Simulation summary

According to r2SCAN meta-GGA, a neutral Mg antisite on the Zn site (Mg_Zn) (site 2 of 4) in Mg₃ScZn₈ (P3m1) (36-atom cell) has a density of states within about 0.4 eV of the Fermi level of 0.330 states/eV per atom. According to r2SCAN meta-GGA, Eu₂ZnCu₃Ga₄ (Cm) has a formation energy of -0.41 eV per atom. At the r2SCAN+D3(BJ) level, Bi substituting for Sn (Bi_Sn) in K₂CdSn (Cmcm) (1 in 8) (remark: doubtful) shows a net spin moment of the cell of 0.227 μB and a largest spin moment on one atom of 0.013 μB. At the DFT (PBEsol) level, Ce₂S₃(010) surface (Pnma) (7.9 Å film) shows a density of states within about 0.2 eV of the Fermi level of 2.689 states/eV per atom, a spin polarisation near the Fermi level of 95.05 % and a largest spin moment on one atom of 0.976 μB. According to SevenNet-l3i5 (machine-learned potential), Au₃Sn₄ (C2/m) has a shear modulus (Hill average) of 6.95 GPa, a Young's modulus (Hill average) of 20.12 GPa, an elastic constant C11 of 72.57 GPa, an elastic constant C12 of 54.44 GPa, an elastic constant C13 of 62.77 GPa and an elastic constant C33 of 77.50 GPa. According to DFT (PBEsol), ordered Mg₀.₂₅Cd₀.₅Hg₀.₂₅Te(11-20) surface (R3m) (11.5 Å film) has a surface energy of 0.27 J/m². According to DFT-LDA, Ga₃NAsSb(100) surface (Imm2) (5.6 Å film) has a density of states within about 0.2 eV of the Fermi level of 0.232 states/eV per atom. At the SG4 level, the (110) surface of Ta2MoCo (P4/mmm) (8.9 Å film) shows a work function of 4.56 eV. At the r2SCAN meta-GGA level, Zn substituting for Al (Zn_Al) (4-fold site) in LuAl₃C₃ (P6₃/mmc) (16.7% Zn) shows a lattice constant a of 3.395 Å, a mean distance from the doped site to its 4 nearest neighbours of 2.094 Å and a change in volume per atom of 0.421 %. At the HSE06 hybrid DFT level, Zr₁₀FeSb₅ (C2) shows a density of states within about 0.4 eV of the Fermi level of 0.565 states/eV per atom, a spin polarisation near the Fermi level of -6.10 % and a largest spin moment on one atom of 3.247 μB. At the r2SCAN meta-GGA level, ZrAg₄ (Immm) shows a lattice constant a of 2.947 Å, a lattice constant b of 4.174 Å, a lattice constant c of 14.76 Å, a density of 9.562 g/cm³, a mean distance to the nearest neighbour of 2.895 Å and a shortest distance between two atoms of 2.881 Å. According to r2SCAN+rVV10, a neutral native Ru interstitial (Ruᵢ) in hexagonal perovskite Ba₃CaRu₂O₉ (30-atom cell, from the pure elements) (remark: not the ground state) has a formation energy of 3.37 eV.